Calculated properties

[PBEsol on HSE06 geometries] α-Al2O3 (R-3c), C on O's site next to Mg on Al's site, charge 0, spin 1/2, about C1 symmetry, nucleus: Al with 5 O at 1.79 to 2.06 Å and 1 C at 2.00 Å, 2.0 Å from the atom with the most spin (remark: the sign means little, as η is near 1): aluminum-27 nuclear quadrupole coupling eQV_zz/h = -6.75 MHz
[HSE06-D3(BJ)//r²SCAN+rVV10] hydroxylated monoclinic HfO₂(-111) with 2.3 terminal OH, 2.3 bridging OH and 2.3 H₂O per nm², reaction O-H* + SiH3(NiPr2) → O-SiH3* + HNiPr2 (first ligand exchange), A = 1.31 nm² per surface cell (remark: not checked against measurements; the by-product is still bonded): product-complex energy relative to the separated reactants (products adsorbed, not yet desorbed) = -1.49 eV, E_des of the gaseous product = 1.05 eV
[HSE] GaP (gallium phosphide), defect pair of substitutional cadmium on the gallium site and substitutional cadmium on the gallium site (Cd_Ga–Cd_Ga), charge -1, spin 1/2, about C2v symmetry, nucleus: P with 3 Ga at 2.33 to 2.35 Å and 1 Cd at 2.53 Å, 3.92 Å from the atom with the most spin, mean of 2 alike (remark: the isotropic part lacks core polarization): ³¹P principal hyperfine coupling constant (smallest in magnitude) = 27.4 MHz, intermediate-magnitude principal value of the ³¹P hyperfine tensor = 28.7 MHz, ³¹P principal hyperfine coupling constant (largest in magnitude) = 173 MHz
[r²SCAN+rVV10] α-cristobalite SiO2(101) with 4.9 single silanols per nm², reaction O-AlMe(OiPr)* + H2O → O-AlMe(OH)* + iPrOH (co-reactant's ligand exchange; following O-H* + AlMe2(OiPr) → O-AlMe(OiPr)* + CH4; the grafted Al is bonded to one O and one OH of the surface), 1.63 nm² cell (remark: includes a rearrangement of the surface): zero-point vibrational energy (ZPVE) correction to the adsorption energy prior to reaction = 0.11 eV
[r²SCAN+rVV10] (Sr, Zr)-codoped w-GaN with Sr on 8.33% and Zr on 8.33% of cation sites, fully relaxed, single Ga₄₀Sr₄Zr₄N₄₈ SQS (remark: this method missed its lab check): high-frequency relative permittivity ε∞ perpendicular to c = 5.86, high-frequency dielectric constant parallel to the c axis = 6.04
[r²SCAN-D4//ωB97X-D3(BJ)] gas-phase ion-pair formation e⁻ + MnCp(CO)2(N2) → Mn(CO)2(N2)⁺ + Cp⁻ + e⁻ (remark: not checked against measurements): thermochemical threshold at 0 K = 9.78 eV
[RPBE//rev-vdW-DF2] Ni(tmeda)Cl2 adsorbed on Ni/Si-terminated NiSi(111) precovered with 3.9 I per nm², 1.54 nm² cell, tmeda: tetramethylethylenediamine (remark: the same calculation in rev-vdW-DF2 missed its lab check on clean surfaces; may be bound too weakly, as this method favours another spin): adsorption energy, with more negative values meaning stronger binding = 0.45 eV
[HSE06 ΔSCF on r²SCAN+rVV10 geometries] Si(110):H with a single H on every topmost Si atom, O atom (in OH; bonded to H, and to Si of the surface; donating an H bond to O; one of 2 alike) of reacted H2O2 (split into 2 × OH (on Si)), coverage = 0.80/nm2 (remark: other products may be lower): binding energy Eb of the oxygen 1s level with respect to the vacuum level of the surface without adsorbates (calibrated to one measured line) = 536.34 eV
[r²SCAN+rVV10//rev-vdW-DF2] reaction CO* → C* + O* on Al-terminated D023-ZrAl3(110) (remark: the same calculation in rev-vdW-DF2 missed its lab check; no saddle was found on the path): maximum energy along the proposed reaction path, relative to the adsorbed reactant = 0.34 eV, maximum energy along the proposed reaction path, relative to the gas-phase reactant = -0.72 eV
[ωB97M-V/SMD//B3LYP-D4 with 12 explicit outer waters] conversion of aqueous [VO(H₂O)₅]²⁺ to [VO(C₂H₃O₂)(H₂O)₄]⁺ by uptake of C₂H₃O₂⁻ and loss of H₂O, ligand, in any protonation state: acetate (remark: this method missed its lab check; the method's mean absolute error on like measurements is 2.5 log units; a structure keeps a stray imaginary mode): decadic logarithm of the complexation constant at 25 °C = 5.1, standard Gibbs free energy of reaction at 25 °C = -29.0 kJ mol⁻¹
[PW6B95-D3(BJ)//ωB97X-D3(BJ)] reactant complex of the gas-phase ligand exchange MoH2(EtCp)2 + AlH3 → MoH3(EtCp) + AlH2(EtCp), singlet spin state (remark: not checked against measurements): ΔH(298 K) relative to separated reactants = -111.3 kJ mol⁻¹
[HSE06 (partly with r²SCAN force constants) + T-matrix] ZnInGaO₄ (zinc indium gallium oxide) (R3m), substitutional zirconium on the zinc site (Zr_Zn), modeled as ordered, charge state q = +2 (remark: not checked against measurements; the defect's scattering is probably a little low; a charged defect's resonance can depend on the cell's size; the real, disordered material conducts heat much less well): frequency of the lowest phonon-scattering resonance, sharp or broad, determined from scattering phase shifts = 5.5 THz
[binary-encounter-Bethe (BEB) theory on G0W0 levels//ωB97X-D3(BJ)] gaseous AlCl2(OEt), name: dichloro(ethoxo)aluminium (remark: not checked against measurements): ionization rate constant Kiz for Maxwellian electrons at Te = 2 eV = 2.3e-16 m³/s, ionization rate constant Kiz for Maxwellian electrons at Te = 3 eV = 2.4e-15 m³/s, ionization rate constant Kiz for Maxwellian electrons at Te = 5 eV = 1.9e-14 m³/s, ionization rate constant Kiz for Maxwellian electrons at Te = 10 eV = 1.1e-13 m³/s
[LAK on r²SCAN geometries] a-InGaO (In:Ga = 1:2), In atom (with a share of the trapped electrons; neighbours O at 2.15, 2.21, 2.28 and 2.63 Å; nearest metal In at 2.77 Å; 3.51 Å from the defect) at interstitial H (charge -1; as a hydroxyl; nearest metals Ga at 2.4 Å, Ga at 2.4 Å, Ga at 2.5 Å, Ga at 2.7 Å and In at 2.9 Å) (remark: such values missed their lab check, which had only other elements; a learned potential made the glass; metals trap two of the electrons, and in HSE06 such forms are almost never as stable as charge +1; includes a lasting rearrangement of the glass): nuclear quadrupole interaction constant C_Q(¹¹⁵In) = -432 MHz, asymmetry parameter of the nuclear quadrupole interaction = 0.33
[DD-PBE0 on HSE06 geometries] ZnO (zinc oxide), substitutional molybdenum on the zinc site (Mo_Zn), charge +2, spin 1, about C3v symmetry, nucleus: Mo with 5 O at 1.91 to 2.19 Å, part of the defect and with the most spin (remark: transition-metal guests' couplings missed their lab check; the orbital term is left out, and may be large): isotropic hyperfine coupling constant a_iso of ⁹⁵Mo = 92.1 MHz, anisotropic ⁹⁵Mo hyperfine constant b (A∥ = a + 2b) = -15.7 MHz
[PBEsol ΔSCF on r²SCAN+rVV10 geometries] adsorbate-free β-Ga₂O₃(010), surface O atom (bonded to 4 Ga; 1.6 Å below the adsorbate-free surface's top heavy atom) beside intact adsorbed MoF6, coverage = 0.73/nm2 (remark: its lab check passed, but had no case like this; the surface is metastable, as it has a lower form; partly dissociated, with a bond stretched by over 18%; at best metastable, as a reacted form is lower; a bond of the surface opens): binding energy Eb of the oxygen 1s level with respect to the vacuum level of the surface without adsorbates (calibrated to one measured line) = 536.84 eV, O 1s CLS relative to the substrate component = 0.42 eV
[RPBE ΔSCF on r²SCAN+rVV10 geometries] bare Ir(111), surface Ir atom (bonded to 9 Ir, and to Cl of the adsorbate; 0.1 Å above the adsorbate-free surface's top heavy atom; one of 4 alike) beside intact adsorbed WCl6, coverage 0.98 per nm² (remark: its lab check passed, but had no case like this; at best metastable, as a reacted form is lower): EB(Ir 4f7/2) (EF = 0, calibrated to one experimental line) = 60.60 eV, Ir 4f7/2 CLS relative to the substrate component = -0.21 eV
[HSE] Si₂CN₄ (Aea2), substitutional gold on the carbon site (Au_C): lower end of the stable charge-state range = -3 e
[a mean-field microkinetic model on r²SCAN+rVV10//rev-vdW-DF2 (worse than guessing on published processes)] thermal atomic layer deposition of Mo₃Si on Si-terminated Mo₃Si(110) using Mo((CH₃)₃CN)2(N(CH₃)₂)2 followed by SiH₃N(CH₃)₂, doses: 10 Pa for 2 s then 100 Pa for 10 s, with 5 s purges (remark: this model missed its lab check; growth from the precursor alone may be false; the model has no sink for the precursor's carbon, so any that stays limits growth; saturation is unsure, as dense layers rebuild the surface; no growth of Mo3Si, with solid Si3N4 favoured; that may be false, as this functional puts deposition too far uphill): net GPC (Mo, 100 °C) = 0.019 atoms/nm², net GPC (Si, 100 °C) = 0.038 atoms/nm²
[HSE] interstitial H near the interface of Al2O3 on cation-terminated In0.5Ga0.5As(001), 0.6 Å into the amorphous Al2O3 from interface 1, the upper cation-terminated (001) face of In0.5Ga0.5As against Al2O3, bonded to 1 O at charge +1, bonded to 1 O at charge -1 (remark: one site in one model; one charge is only metastable; includes a wider rearrangement of the stack; the H stays a proton, with its electrons on the stack's own atoms; not converged with the cell's size; this method missed its lab check): (0/-1) charge transition level above the VBM of In₀.₅Ga₀.₅As = 0.69 eV, EC − Et (0/-1, In₀.₅Ga₀.₅As) = -0.17 eV, ε(0/-1) − E_VBM, a-Al₂O₃ = 3.03 eV, Ec − E(0/-1), amorphous Al₂O₃ = 2.41 eV
[r²SCAN with HSE06 band edges] ordered Ga₀.₇₅Al₀.₂₅P (P-43m), substitutional tin on the phosphorus site (Sn_P), alloy with an ordered atomic arrangement (remark: this method missed its lab check on levels): zero-phonon line energy E_ZPL for capture of an electron by the defect with charge 0 = 1.50 eV, relaxation energy E_rel (electron capture, initial charge 0) = 0.25 eV, mean energy of the phonons coupled to electron capture by a center of charge 0 = 37 meV, HR factor S, lower limit (e⁻ capture, charge state 0) = 6.7, classical barrier height Eb for radiationless electron capture at defect charge 0 = 1.59 eV, 300 K emission peak width (FWHM) for capture of a CBM electron by the 0 charge state = 0.29 eV
[r²SCAN] Nb (Im-3m), F migration by the interstitial mechanism, at the highest saddle for diffusion in three dimensions, F next to 4 Nb: QTAIM atomic charge q(F) = -0.86 e, volume of the F atom's Bader basin = 8.5 Å³
[optB88-vdW//rev-vdW-DF2] CH2CCH2 adsorbed on Al-terminated NiAl(100) (remark: the same calculation in rev-vdW-DF2 missed its lab check): adsorption energy, with more negative values meaning stronger binding = -2.85 eV, formation energy referenced to gas-phase CH₄ and H₂ = 1.80 eV
[LAK with a full core hole on r²SCAN geometries] amorphous Ga-Zn oxide (Ga:Zn = 5:1), O atom (neighbours Ga at 1.85 Å (which has 4 O), Ga at 1.88 Å (5 O), Zn at 2.02 Å (4 O)), defect-free, quenched sample 1, 1 eV broadening, energy scale calibrated to ZnO's measured peak (remark: not checked against measurements; a learned potential made the glass): peak absorption cross section at the oxygen K edge (1st peak out of 3) = 1.32 Mb, O K-edge XANES peak height (absolute cross section, 2nd of 3 peaks) = 1.06 Mb, oxygen K-edge X-ray absorption cross section at peak 3 of 3 = 0.54 Mb
[transition-state theory with Eckart tunneling on PW6B95-D3(BJ)//ωB97X-D3(BJ)] vapor-phase conversion of W(CO)₅ into WHF(CO)₅ via HF oxidative addition (remark: the same calculation in ωB97M-V missed its lab check on rates; may be far slower at low pressure): log10 rate constant (cm3 molecule-1 s-1, 100 °C, high-P limit) = -21.2, log10 rate constant (cm3 molecule-1 s-1, 200 °C, high-P limit) = -19.4, log10 rate constant (cm3 molecule-1 s-1, 300 °C, high-P limit) = -18.2, log10 rate constant (cm3 molecule-1 s-1, 400 °C, high-P limit) = -17.3
[HSE06 (partly with r²SCAN force constants) + T-matrix] AlN (aluminum nitride), substitutional silver on the aluminum site (Ag_Al), charge state -2 (remark: not checked against measurements; the defect's scattering is probably a little low; a charged defect's resonance can depend on the cell's size; from a small supercell, whose images affect the defect strongly): frequency of the lowest phonon-scattering resonance, sharp or broad, determined from scattering phase shifts = 2.6 THz
[r²SCAN+rVV10] clean Ru(0001), loss peak (mostly the umbrella of CH3 bonded to C) in the infrared difference spectrum (after less before, reacting groups only, field normal to the surface, 20 cm-1 line width) of the step ZnEt* → Zn* + Et* (earlier: ZnEt2 dissociates at its bond to Et), in-plane cell area of 1.0 nm² (remark: not checked against measurements; the product may have lower forms): IR intensity loss per cell (equivalent single line of the same peak height) = 3.1 km/mol
[harmonic transition-state theory on rev-vdW-DF2] reaction Cu(hfac)(cod)* → Cu(cod)* + hfac* on Al/Cu-terminated θ-CuAl2(101), cod: 1,5-cyclooctadiene, hfac: hexafluoroacetylacetonate (remark: this method missed its lab check on barriers; it probably has a faster way to split): log10 k_fwd (s⁻¹) at 200 °C = 9.5, log10 k_fwd (s⁻¹) at 300 °C = 10.2, log10 k_fwd (s⁻¹) at 400 °C = 10.7, log10 of the reactive sticking probability at 300 °C = 0.0
[ωB97M-V//ωB97X-D3(BJ)] gaseous Ni(OH)Cl: ground-state spin multiplicity (2S+1) = 3
[r²SCAN on r²SCAN+rVV10 geometries] fluorinated (111)-oriented bixbyite Y₂O₃ surface with 3.1 μ-F per nm², C atom (in C5H7O2; bonded to O and 2 C; one of 2 alike) of reacted acetylacetone (enol) (split into C5H7O2 (on Y) and H (on O)), coverage = 0.52/nm2 (remark: other products may be lower): ground-state q_Bader(C) = 0.84 e, initial-state ΔBE(C 1s) range across like atoms (max − min) = 0.07 eV
[LDA on r²SCAN+rVV10 geometries] unsupported w-AlN(10-10) film (P6_3mc, 6 cation layers), dopants in the middle layers: 1 Sc for Al in a bare 3×2 cell of 92 Å² (remark: not checked against measurements): solution energy (taking up rock-salt ScN and giving off wurtzite AlN) = 1.251 eV per Sc, magnitude of the change in the vacuum-level step ΔE_vac due to doping = 0.03 eV
[r²SCAN] non-crystalline In–Ga–Zn oxide with [In]:[Ga]:[Zn] = 4:1:1, O atom (bonded to 2 In and 1 Ga; 2.61 Å from the defect) at an O vacancy holding two H (charge 0; as two H on metals; the missing O was bonded to 4 In; nearest metals In at 2.1 Å, In at 2.2 Å, In at 2.3 Å, In at 2.4 Å and Ga at 3.2 Å) (remark: such values missed their lab check; a learned potential made the glass): ¹⁷O quadrupole coupling constant (C_Q) = 5.70 MHz, asymmetry parameter of the nuclear quadrupole interaction = 0.38